DFT results

- isolated Zr adatom on the clean (010) surface of NiSi (space group Pnma, shortest axis b): r2SCAN+rVV10 (remark: the adatom is metastable, as it's lower once it enters or rearranges the surface; the thin slab distorts; the surface is metastable, as it has a lower form) distance to the nearest Ni atom (at its lowest site) 2.52 Å, height above the clean surface's outermost atom (at its lowest site) 1.12 Å, Bader charge (at its lowest site) 1.42 e, magnitude of its Hirshfeld spin moment (at its lowest site) 0.00 μB